We ran DFT (PBE) on the (010) facet of KYC4 (#12) (5.8 Å film) and found that its mean distance to the nearest neighbour is 1.743 Å, its distance between the film's outermost nuclei is 4.903 Å and its shortest distance between two atoms is 1.264 Å.